Calculated properties

gas-phase reaction CoCl2(NH3) → CoCl2 + NH3; PBE0-D3(BJ); reactant Co-N distance to the leaving group 2.070 Å; total Wiberg-Mayer bond order to the leaving ligand 0.31; inverse compliance constant of the breaking bond 116 N/m; q_Bader(leaving ligand) in the reactant 0.14 e; electronic dissociation energy to frozen fragments 133 kJ/mol
gas-phase reaction Co(triaz)2 → Co(triaz) + triaz, triaz: 1,3-diisopropyltriazenido; PBE0-D3(BJ) (remark: a ground state's spin is unsure); reactant Co-N distance to the leaving group 2.014 Å; total Wiberg-Mayer bond order to the leaving ligand 0.73; q_Bader(leaving ligand) in the reactant -0.61 e; electronic dissociation energy to frozen fragments 412 kJ/mol
gas-phase reaction CoCl2(NHMe2) → CoCl2 + HNMe2; PBE0-D3(BJ); reactant Co-N distance to the leaving group 2.064 Å; total Wiberg-Mayer bond order to the leaving ligand 0.30; inverse compliance constant of the breaking bond 122 N/m; q_Bader(leaving ligand) in the reactant 0.15 e; electronic dissociation energy to frozen fragments 154 kJ/mol